interstitial H near the interface of Al2O3 on As-terminated In0.5Ga0.5As(001), 1.3 Å into the In0.5Ga0.5As from interface 2, the lower As-terminated (001) face of In0.5Ga0.5As against Al2O3, bonded to 1 As at charge +1, bonded to 1 As at charge -1 by HSE06 hybrid DFT (remark: one site in one model; one charge is only metastable; a charge may be bound only by the small cell; this method missed its lab check; includes rebonding) => vertical charge transition level above the In0.5Ga0.5As VBM (charge 0 → +1) 0.08 eV, Franck-Condon relaxation energy in charge state +1 after the vertical transition from 0 0.69 eV, offset ΔQ of the potential energy minima in the configuration coordinate diagram, +1/0 17.6 amu^½ Å